Calculated properties

| compound | symmetry | system | measured | theory | result |
|---|---|---|---|---|---|
| InTaS2Se2 | Pm | Cd substituting for In, 1 in 4 | - | PBE+D3(BJ) | lattice constant a 5.866 Å; lattice constant b 3.533 Å; lattice constant c 6.698 Å; mean distance from the doped site to its 5 nearest neighbours 2.691 Å; change in volume per atom -1.095 % |
| rhombohedral Hf2CN | R-3m | - | - | PBEsol | lattice constant a 3.219 Å; lattice constant c 15.77 Å; density 13.49 g/cm³; mean distance to the nearest neighbour 2.271 Å; shortest distance between two atoms 2.267 Å |
| sudovikovite (PtSe2) | - | at a (0001) biaxial strain of +2.4% | unstrained PtSe2 (Cd(OH)2 type, P-3m1): a = 3.728, c = 5.081 Å (293 K, X-ray powder diffraction) | rev-vdW-DF2 | lattice constant a 3.862 Å; lattice constant c 4.825 Å |
| TiN | I4/mmm | under -4.5% of biaxial strain in the (001) plane | - | LDA | lattice constant a 2.821 Å; lattice constant c 4.252 Å |
| MgSiAs2 | P3m1 | - | - | PBEsol | lattice constant a 4.020 Å; lattice constant c 6.835 Å; density 3.510 g/cm³; mean distance to the nearest neighbour 2.381 Å; shortest distance between two atoms 2.258 Å |
| orthorhombic Ga3Rb | F222 | substitutional Si impurity at the Ga site (Si(Ga)) (4-fold site), substituted fraction x = 1/18 | - | PBE | lattice constant a 9.107 Å; lattice constant b 9.111 Å; lattice constant c 15.23 Å; mean distance from the doped site to its 4 nearest neighbours 2.542 Å; change in volume per atom 0.180 % |
| TaVH | Cm | - | - | PBEsol | lattice constant a 9.100 Å; lattice constant b 6.409 Å; lattice constant c 6.285 Å; β of the conventional cell 133.3 ° |
| Ge2PBr | - | ultrathin sheet | - | PBE | lattice constant a 3.780 Å; lattice constant b 4.608 Å; height between the outermost atoms 8.655 Å |
| tetragonal CoFe2O3 | I4/mmm | - | - | PBEsol | lattice constant a 2.997 Å; lattice constant c 12.64 Å; density 6.397 g/cm³; mean distance to the nearest neighbour 2.085 Å; shortest distance between two atoms 2.050 Å |
| trigonal Sn2SSe2Te | P3m1 | biaxially strained by -1% in the ordered crystal's own (0001) plane | - | PBE+D3(BJ) | lattice constant a 3.816 Å; lattice constant c 12.16 Å |
| monoclinic SnCuAg2 | P21/m | - | - | r²SCAN | lattice constant a 4.910 Å; lattice constant b 4.565 Å; lattice constant c 6.185 Å; density 9.535 g/cm³; mean distance to the nearest neighbour 2.754 Å; β of the conventional cell 90.03 ° |
| γ-ZnCl2 | - | - | a = 3.7, c = 10.67 Å (γ) | PBE+D3(BJ) | lattice constant a 3.676 Å; lattice constant c 10.67 Å |